Computed values

At the r²SCAN+rVV10 level, an O atom (in Cl3HMoO; bonded to H and Mo, and to Hf of the surface) of the adsorbed product of the step O-MoCl4* + H2O → O-MoCl3(OH)* + HCl (earlier: MoCl5 binds at O-H and loses Cl as HCl) on surface-hydroxylated m-HfO₂(-111) (2.3 OH_t and 2.3 OH_br per nm²) (coverage 0.76 per nm²) (remark: the product may have lower forms) shows an O-H bond distance of 0.96 angstrom, an O-Mo bond distance of 2.15 angstrom, a d(O–Hf_surf) of 2.14 angstrom and a Δz above the uppermost heavy atom of the adsorbate-free surface of 0.6 angstrom.